Calculated properties

At the DFT-r2SCAN level, YLiS₂ (space group I4₁/amd) shows a conduction-band density of states effective mass of 0.57 m_e, an electron effective mass in the lightest direction of 0.33 m_e, an electron effective mass in the heaviest direction of 1.11 m_e, a vertical energy gap from the conduction band edge to the next band up of 1.11 eV, a hole density-of-states effective mass of 1.38 m_e and a hole effective mass in the lightest direction of 0.91 m_e.
At the DFT-r2SCAN level, MnMgSeS (space group Pmm2) shows a conduction-band density of states effective mass of 0.81 m_e, an electron effective mass in the lightest direction of 0.48 m_e, an electron effective mass in the heaviest direction of 1.19 m_e, a vertical energy gap from the conduction band edge to the next band up of 0.41 eV, a hole density-of-states effective mass of 2.33 m_e and a hole effective mass in the lightest direction of 0.64 m_e.